First-principles data

formula & case & theory & remark & binding energy relative to the solute's most stable bulk Mo site, negative when bound [eV] \\
\hline
interstitial C at the asymmetric 40.5° grain boundary (5 -14 3)/(-5 -13 6) (Σ23) in bcc Mo & site ranked 1 of 82 from the most stable by a learned potential, 0.66 solute atoms per nm² & RPBE & not checked against measurements & -2.38 \\